Calculated properties

At the optB88-vdW//rev-vdW-DF2 level, the reaction Ru(acac)2* + H* → Ru(acac)* + Hacac* on Ru(10-15) (Hacac: acetylacetone (enol), acac: acetylacetonate) (remark: the same calculation in rev-vdW-DF2 missed its lab check; close to its periodic image, so may depend on the cell's size) shows an activation energy E_a (reference: reactants adsorbed separately) of 1.42 eV.
At the transition-state theory on optB88-vdW//r2SCAN+rVV10 level, the reaction RuCp2 → C10H9Ru* + H* (by C-H scission, with the H going to the surface's N; RuCp2 = bis(cyclopentadienyl)ruthenium) at a full inhibitor layer of aniline (bound by aniline → C6H6N* + ½ H2; 4.5 per nm²) on bare TiN(100) (1.78 nm² cell, gas at 10 Pa) (remark: not checked against measurements; from a constrained structure, not a true saddle; its electronic state is in doubt; with estimated vibrations) shows a log10 of the rate constant from the adsorbed state in s⁻¹ at 250 °C of -32.8.
According to PBEsol ΔSCF on HSE06 geometries, an O atom (bonded to 2 Si at 1.59 to 1.66 Å with an angle of 134°; 3.4 Å from the defect's centre; 1.5 Å into the amorphous SiO2 from the interface) at a Ge dangling bond (backed by two Si and one Ge) (charge -1; 0.3 Å into the Si0.5Ge0.5 from the interface) in a stack of SiO2 on relaxed Si0.5Ge0.5(001) (remark: atoms' shifts narrowly missed their lab check; one small model of the interface; the alloy is an ordered stand-in) has an O 1s core-level shift with respect to the mean binding energy in the interior of a-SiO2 without the defect of -1.48 eV, an O 1s initial-state shift with respect to the average binding energy in the interior of the amorphous SiO2 without the defect of -0.75 eV and an O 1s binding energy shift arising from final-state effects, relative to the average line inside the amorphous SiO2 in the absence of the defect of -0.73 eV.
At the r2SCAN+rVV10 level, wurtzite Al0.67Sc0.33N alloyed with B at 8.33% of the cation sites ((0001) growth plane, -3% biaxial strain, disorder represented by a single quasi-random Al28Sc16B4N48 supercell) (remark: not checked against measurements) shows an a-axis length of 3.148 Å and a c-axis length of 5.095 Å.